First-principles data

Calculations on CaLaCrVO₆ (Pc, No. 7) with DFT-r2SCAN yield a ρ of 5.57 g/cc, an energy above the convex hull of competing phases of 16 meV per atom and a cohesive energy of 6.21 eV/atom.
With DFT-r2SCAN, we obtain for LiLu₄Ge₄ (Pnma, No. 62) a ρ of 8.85 g/cc, an energy above the convex hull of competing phases of -22 meV per atom, a cohesive energy of 4.68 eV/atom and a N(EF) of 0.34 per eV per atom.
Calculations on Ca7Sb3O2 (Cmmm) with vdW-DF-cx yield a ρ of 4.06 g/cc, an energy above the convex hull of competing phases of 98 meV per atom and a N(EF) of 0.33 per eV per atom.
Calculations on Sc₂S (P4/nmm, No. 129) with DFT-r2SCAN yield a ρ of 3.28 g/cc, an energy above the convex hull of competing phases of 21 meV per atom, a cohesive energy of 5.06 eV/atom and a N(EF) of 0.45 per eV per atom.
Calculations on Ba3Sc4O9 (R-3m) with DFT-r2SCAN yield a ρ of 5.30 g/cc, an energy above the convex hull of competing phases of -14 meV per atom and a cohesive energy of 6.51 eV/atom.
With DFT-r2SCAN, we obtain for ScZrRu2 (Fm-3m) a ρ of 8.37 g/cc, an energy above the convex hull of competing phases of -9 meV per atom and a N(EF) of 0.40 per eV per atom.
With DFT-r2SCAN, we obtain for BiInO₄ (Cmmm, No. 65) a ρ of 8.04 g/cc, an energy above the convex hull of competing phases of 31 meV per atom and a N(EF) of 0.01 per eV per atom.
With r2SCAN+rVV10, we obtain for Ag₂TeSe₂ (Cmc2₁, No. 36) a ρ of 6.25 g/cc, an energy above the convex hull of competing phases of 129 meV per atom and a cohesive energy of 2.81 eV/atom.
Calculations on D03 Fe₃Ge with DFT-r2SCAN yield a ρ of 8.38 g/cc, an energy above the convex hull of competing phases of 65 meV per atom, a cohesive energy of 4.48 eV/atom and a N(EF) of 0.71 per eV per atom.
With r2SCAN+U, we obtain for Li₃Cu₂W₄O₁₆ (P1, No. 1) a ρ of 6.88 g/cc and an energy above the convex hull of competing phases of 56 meV per atom.
Calculations on Ho₂Ni₂Al (Immm, No. 71) with DFT-r2SCAN yield a ρ of 8.66 g/cc, an energy above the convex hull of competing phases of -10 meV per atom and a N(EF) of 0.55 per eV per atom.
With DFT-r2SCAN, we obtain for Ce3Pt3Sb4 (I-43d) a ρ of 10.43 g/cc, an energy above the convex hull of competing phases of -10 meV per atom and a cohesive energy of 5.09 eV/atom.